Simulation summary

Compound; System; Functional; Remark; Δm*_opt/m*_opt due to SOC (undoped host, rigid bands, same p) [%]
Mg-doped GaP (F-43m, 3.9×10²⁰ cm⁻³, 1.56% of Ga sites substituted); periodic array of neutral dopants, at the undoped r2SCAN lattice; DFT (r2SCAN); the same calculation in HSE06 missed its lab check; 7